Computed values

Crystal	Symmetry	measured	Method	K0 [GPa]
Ta₂VGe₆	C222	-	r2SCAN meta-GGA	152
Sr₃O₂Cl₂	R-3m	-	r2SCAN+rVV10	35
LiBaAl2Si2	P-3m1	-	r2SCAN meta-GGA	53
Au₂CuSn	P6₃/mmc	-	r2SCAN meta-GGA	109
ferroelectric sodium nitrite	-	bulk modulus 21.9 GPa (single crystal, diamond-anvil single-crystal XRD)	r2SCAN meta-GGA	30
TmAuIn	P-62m	-	DFT (PBE)	87
Heusler Co₂VGa	-	-	r2SCAN meta-GGA	212
NiWN₂	P-6m2	-	DFT (PBE)	248